Formula  Symmetry  Theory  Formation energy from the elements [eV per atom]
BaLaIn2  Cmmm  GGA-PBE  -0.5